{"compound": "melt-quenched amorphous Fe₆₅Zr₁₈Ni₁₂Al₅", "method": "r2SCAN", "remark": "a learned potential made the glass", "mass density [g/cc]": 7.333, "mean coordination": 12.5, "mean nearest-neighbour bond distance [angstrom]": 2.701, "formation energy [eV per atom]": -0.0161}
{"compound": "amorphous Sn35Zn34Al31 oxide", "method": "r2SCAN+rVV10", "remark": "a learned potential made the glass", "mass density [g/cc]": 5.374, "Young's modulus of elasticity [GPa]": 128, "average cation coordination number": 5.02, "mean nearest-neighbour bond distance [angstrom]": 1.974, "formation energy [eV per atom]": -2.15}
{"compound": "amorphous Al76Zr15Sr9 oxynitride with 6% N", "method": "r2SCAN+rVV10", "remark": "a learned potential made the glass", "mass density [g/cc]": 3.705, "Young's modulus of elasticity [GPa]": 138, "average cation coordination number": 4.96, "mean nearest-neighbour bond distance [angstrom]": 1.972, "formation energy [eV per atom]": -3.17}
{"compound": "glassy Si₀.₂Te₀.₈", "method": "r2SCAN+rVV10", "remark": "a learned potential made the glass", "mass density [g/cc]": 4.913, "Young's modulus of elasticity [GPa]": 17.7, "mean coordination": 2.50, "mean nearest-neighbour bond distance [angstrom]": 2.640, "formation energy [eV per atom]": 0.0547}
{"compound": "glassy HfO₂-Al₂O₃-ZrO₂ (22 mol% Al₂O₃ and 7.3 mol% ZrO₂, balance HfO₂)", "method": "r2SCAN+rVV10", "remark": "a learned potential made the glass", "mass density [g/cc]": 7.374, "Young's modulus of elasticity [GPa]": 159, "average cation coordination number": 5.80, "mean nearest-neighbour bond distance [angstrom]": 2.022, "formation energy [eV per atom]": -3.55}
{"compound": "glassy Si₀.₉₂Zr₀.₀₈OxNy (N/(N+O) = 0.1)", "method": "r2SCAN+rVV10", "remark": "a learned potential made the glass", "mass density [g/cc]": 2.514, "Young's modulus of elasticity [GPa]": 78.2, "average cation coordination number": 4.02, "mean nearest-neighbour bond distance [angstrom]": 1.666, "formation energy [eV per atom]": -2.79}
{"compound": "glassy Sb₅₇Se₄₃", "method": "r2SCAN+rVV10", "remark": "a learned potential made the glass", "mass density [g/cc]": 5.586, "Young's modulus of elasticity [GPa]": 24.6, "mean coordination": 2.74, "mean nearest-neighbour bond distance [angstrom]": 2.739, "formation energy [eV per atom]": -0.0837}
{"compound": "glassy Al₂O₃-Li₂O (26 mol% Li₂O, balance Al₂O₃)", "method": "r2SCAN+rVV10", "remark": "a learned potential made the glass", "mass density [g/cc]": 2.816, "Young's modulus of elasticity [GPa]": 127, "average cation coordination number": 4.26, "mean nearest-neighbour bond distance [angstrom]": 1.841, "formation energy [eV per atom]": -3.06}
{"compound": "amorphous Sb17Ge11Si6Te66", "method": "r2SCAN+rVV10", "remark": "a learned potential made the glass", "mass density [g/cc]": 5.447, "Young's modulus of elasticity [GPa]": 20.6, "mean coordination": 2.70, "mean nearest-neighbour bond distance [angstrom]": 2.758, "formation energy [eV per atom]": 0.0232}
{"compound": "amorphous Ge43As27Te16Se14", "method": "r2SCAN+rVV10", "remark": "a learned potential made the glass", "mass density [g/cc]": 5.073, "Young's modulus of elasticity [GPa]": 34.6, "mean coordination": 3.15, "mean nearest-neighbour bond distance [angstrom]": 2.527, "formation energy [eV per atom]": 0.0387}
{"compound": "amorphous Al57Y33Ta10 oxide", "method": "r2SCAN+rVV10", "remark": "a learned potential made the glass", "mass density [g/cc]": 4.563, "Young's modulus of elasticity [GPa]": 126, "average cation coordination number": 5.27, "mean nearest-neighbour bond distance [angstrom]": 2.028, "formation energy [eV per atom]": -3.42}
{"compound": "glassy Sn₀.₇₃In₀.₂₇O₁.₈₆₅", "method": "r2SCAN+rVV10", "remark": "a learned potential made the glass", "mass density [g/cc]": 6.750, "Young's modulus of elasticity [GPa]": 124, "average cation coordination number": 5.90, "mean nearest-neighbour bond distance [angstrom]": 2.097, "formation energy [eV per atom]": -1.76}
{"compound": "glassy GeO₂-doped Ta₂O₅ (14.8 mol% GeO₂)", "method": "r2SCAN+rVV10", "remark": "a learned potential made the glass", "mass density [g/cc]": 7.311, "Young's modulus of elasticity [GPa]": 96.9, "average cation coordination number": 5.56, "mean nearest-neighbour bond distance [angstrom]": 1.942, "formation energy [eV per atom]": -2.93}
{"compound": "glassy Te₅₉Ge₂₀P₁₄S₇", "method": "r2SCAN+rVV10", "remark": "a learned potential made the glass", "mass density [g/cc]": 4.968, "Young's modulus of elasticity [GPa]": 21.7, "mean coordination": 2.59, "mean nearest-neighbour bond distance [angstrom]": 2.578, "formation energy [eV per atom]": 0.0648}
{"compound": "glassy B₂O₃-SiO₂-MgO (33.8 mol% SiO₂ and 19.1 mol% MgO, balance B₂O₃)", "method": "r2SCAN+rVV10", "remark": "a learned potential made the glass", "mass density [g/cc]": 2.044, "Young's modulus of elasticity [GPa]": 37.2, "average cation coordination number": 3.52, "mean nearest-neighbour bond distance [angstrom]": 1.555, "formation energy [eV per atom]": -2.67}
{"compound": "amorphous Zr57B33P10", "method": "r2SCAN", "remark": "a learned potential made the glass", "mass density [g/cc]": 5.905, "mean coordination": 10.8, "mean nearest-neighbour bond distance [angstrom]": 2.827, "formation energy [eV per atom]": -0.554}
{"compound": "amorphous Al75Ti25 oxide", "method": "r2SCAN+rVV10", "remark": "a learned potential made the glass", "mass density [g/cc]": 3.451, "Young's modulus of elasticity [GPa]": 153, "average cation coordination number": 4.93, "mean nearest-neighbour bond distance [angstrom]": 1.852, "formation energy [eV per atom]": -3.24}
{"compound": "melt-quenched amorphous Co₇₀Si₁₃B₁₂P₅", "method": "r2SCAN", "remark": "a learned potential made the glass", "mass density [g/cc]": 7.742, "mean coordination": 11.9, "mean nearest-neighbour bond distance [angstrom]": 2.430, "formation energy [eV per atom]": -0.0955}
{"compound": "glassy ZnO-HfO₂-SnO₂ (30 mol% HfO₂ and 7 mol% SnO₂, balance ZnO)", "method": "r2SCAN+rVV10", "remark": "a learned potential made the glass", "mass density [g/cc]": 7.236, "Young's modulus of elasticity [GPa]": 111, "average cation coordination number": 5.02, "mean nearest-neighbour bond distance [angstrom]": 2.041, "formation energy [eV per atom]": -2.38}
{"compound": "glassy Si₀.₇Mg₀.₃OxNy (N/(N+O) = 0.31)", "method": "r2SCAN+rVV10", "remark": "a learned potential made the glass", "mass density [g/cc]": 2.797, "Young's modulus of elasticity [GPa]": 125, "average cation coordination number": 4.24, "mean nearest-neighbour bond distance [angstrom]": 1.811, "formation energy [eV per atom]": -2.34}
{"compound": "glassy In₂O₃-SnO₂-WO₃-MgO (29 mol% SnO₂, 10.7 mol% WO₃ and 7.6 mol% MgO, balance In₂O₃)", "method": "r2SCAN+rVV10", "remark": "a learned potential made the glass", "mass density [g/cc]": 6.638, "Young's modulus of elasticity [GPa]": 102, "average cation coordination number": 5.61, "mean nearest-neighbour bond distance [angstrom]": 2.109, "formation energy [eV per atom]": -1.86}
{"compound": "amorphous Zr66Hf34 oxynitride with 40% N", "method": "r2SCAN+rVV10", "remark": "a learned potential made the glass", "mass density [g/cc]": 7.008, "Young's modulus of elasticity [GPa]": 144, "average cation coordination number": 6.04, "mean nearest-neighbour bond distance [angstrom]": 2.152, "formation energy [eV per atom]": -2.83}
{"compound": "glassy Se₄₉Ge₂₈Si₂₃", "method": "r2SCAN+rVV10", "remark": "a learned potential made the glass", "mass density [g/cc]": 3.961, "Young's modulus of elasticity [GPa]": 26.6, "mean coordination": 3.01, "mean nearest-neighbour bond distance [angstrom]": 2.398, "formation energy [eV per atom]": -0.180}
{"compound": "amorphous In6Ge5Se89", "method": "r2SCAN+rVV10", "remark": "a learned potential made the glass", "mass density [g/cc]": 4.422, "Young's modulus of elasticity [GPa]": 14.5, "mean coordination": 2.29, "mean nearest-neighbour bond distance [angstrom]": 2.430, "formation energy [eV per atom]": -0.0353}
{"compound": "melt-quenched amorphous Co₀.₉B₀.₁", "method": "r2SCAN", "remark": "a learned potential made the glass", "mass density [g/cc]": 8.666, "mean coordination": 12.4, "mean nearest-neighbour bond distance [angstrom]": 2.453, "formation energy [eV per atom]": 0.0811}
{"compound": "glassy Te₅₄Ge₂₇As₁₉", "method": "r2SCAN+rVV10", "remark": "a learned potential made the glass", "mass density [g/cc]": 5.287, "Young's modulus of elasticity [GPa]": 22.3, "mean coordination": 2.76, "mean nearest-neighbour bond distance [angstrom]": 2.626, "formation energy [eV per atom]": 0.0658}
{"compound": "glassy Se₃₅Te₂₅Sb₂₁As₁₉", "method": "r2SCAN+rVV10", "remark": "a learned potential made the glass", "mass density [g/cc]": 5.241, "Young's modulus of elasticity [GPa]": 18.5, "mean coordination": 2.51, "mean nearest-neighbour bond distance [angstrom]": 2.650, "formation energy [eV per atom]": -0.0416}
{"compound": "melt-quenched amorphous Ni₆₆Mo₂₅B₉", "method": "r2SCAN", "remark": "a learned potential made the glass", "mass density [g/cc]": 9.244, "mean coordination": 12.0, "mean nearest-neighbour bond distance [angstrom]": 2.513, "formation energy [eV per atom]": 0.0618}
{"compound": "glassy Ga₂O₃-SnO₂ (33.3 mol% Ga₂O₃, balance SnO₂)", "method": "r2SCAN+rVV10", "remark": "a learned potential made the glass", "mass density [g/cc]": 6.061, "Young's modulus of elasticity [GPa]": 133, "average cation coordination number": 5.34, "mean nearest-neighbour bond distance [angstrom]": 1.997, "formation energy [eV per atom]": -1.85}
{"compound": "amorphous W16Nb12Te72 oxide", "method": "r2SCAN+rVV10", "remark": "a learned potential made the glass", "mass density [g/cc]": 5.668, "Young's modulus of elasticity [GPa]": 46.2, "average cation coordination number": 4.46, "mean nearest-neighbour bond distance [angstrom]": 1.946, "formation energy [eV per atom]": -1.55}
{"compound": "glassy S₆₄Ge₂₆Si₁₀", "method": "a learned potential", "mass density [g/cc]": 2.432, "atom density [atoms/nm³]": 34.69, "mean coordination number ⟨r⟩": 2.699}
{"compound": "glassy Al₂O₃-SiO₂-ZrO₂ (44.9 mol% Al₂O₃ and 8.7 mol% ZrO₂, balance SiO₂)", "method": "r2SCAN+rVV10", "remark": "a learned potential made the glass", "mass density [g/cc]": 2.928, "Young's modulus of elasticity [GPa]": 112, "average cation coordination number": 4.41, "mean nearest-neighbour bond distance [angstrom]": 1.779, "formation energy [eV per atom]": -3.12}